DFT results

When ordered In0.75Ga0.25As (11-20) in P3m1, #156 (d_slab = 10.5 Å) is calculated with PBEsol+D3(BJ) (remark: doubtful: it includes the strain energy of another functional's geometry), the γ_surf is 0.70 J/m^2.
When WPtAu (100) in P4/nmm, #129 (d_slab = 5.5 Å) is calculated with TM (remark: doubtful: it includes the strain energy of another functional's geometry), the γ_surf is 2.35 J/m^2.
When Ba3LaO4 (010) in C2/m, #12 (d_slab = 3.8 Å) is calculated with r²SCAN+D3(BJ)-ATM, the γ_surf is 0.61 J/m^2.
When LaZrPd2Sb2 (10-10) in P-3m1, #164 (d_slab = 7.9 Å) is calculated with r²SCAN+SOC, the γ_surf is 1.16 J/m^2.
We ran LDA on the (001) surface of Ag2GeS3 in P21/c (11.7 Å film) (remark: doubtful: it includes the strain energy of another functional's geometry) and found that its γ_surf is 0.31 J/m^2.
When the (001) surface of Ni2Cu in C2/c (10.1 Å film) is calculated with EAM (force field), the γ_surf is 2.75 J/m^2.
When RaPo (001) in Fm-3m, #225 (d_slab = 14.6 Å) is calculated with HSE12 (remark: doubtful: it includes the strain energy of another functional's geometry), the γ_surf is 0.23 J/m^2.
When Cr4N (110) in Fdd2, #43 (d_slab = 9.4 Å) is calculated with PBEsol, the γ_surf is 3.06 J/m^2.
When Ru2Rh (0001) in P-3m1, #164 (d_slab = 12.8 Å) is calculated with LDA (remark: doubtful: it includes the strain energy of another functional's geometry), the γ_surf is 2.60 J/m^2.
We ran HISS on Sc5SeS5 (100) in C2/m, #12 (d_slab = 16.4 Å) (remark: doubtful: it includes the strain energy of another functional's geometry) and found that its γ_surf is 1.51 J/m^2.
We ran PBEsol on the (100) surface of In4GaN5 in Imm2 (6.9 Å film) and found that its γ_surf is 1.46 J/m^2.
We ran HSE06 on Mg3MnO4 (100) in I4/mmm, #139 (d_slab = 4.3 Å) (remark: not the ground state) and found that its γ_surf is 0.84 J/m^2.
When Li2CaAg2P2 (10-11) in R-3m, #166 (d_slab = 10.9 Å) is calculated with r²SCAN+SOC (remark: doubtful: it includes the strain energy of another functional's geometry), the γ_surf is 1.00 J/m^2.
We ran r²SCAN on GaAl2PSb2 (010) in Cm, #8 (d_slab = 8.4 Å) and found that its γ_surf is 0.66 J/m^2.
We ran r²SCAN on ZrAuIn (11-20) in P63/mmc, #194 (d_slab = 9.6 Å) and found that its γ_surf is 1.20 J/m^2.
When W2PtPd3 (110) in Pmm2, #25 (d_slab = 6.8 Å) is calculated with EAM (force field), the γ_surf is 1.80 J/m^2.